Within ωB97X-D3(BJ), the reactant complex of the gas-phase protolysis Mo(NH2)2F4 + NH3 → Mo(NH2)3F3 + HF (singlet) is found to have a relative entropy at 298 K and 1 bar (vs. separated reactants) of -157.0 J/(mol K) and a q_Hirshfeld (first reactant fragment) of -0.23 e. Within ωB97X-D3(BJ), the pre-reaction complex for the gas-phase abstraction reaction Ta(CH3)3Cl2 + Cl → Ta(CH2)(CH3)2Cl2 + HCl (doublet) is found to have a relative entropy at 298 K and 1 bar (vs. separated reactants) of -120.0 J/(mol K), a bond length d_Ta–Cl of the additional bond between the two reacting species of 2.56 Å, a Mayer bond index of the additional Ta–Cl bond joining the two reactants of 0.53, an internuclear distance R(Cl–Cl) of the extra bond between the two reacting species of 2.49 Å, a MBO(Cl–Cl) for the extra bond between the two reactants of 0.48 and a q_Hirshfeld (first reactant fragment) of 0.03 e.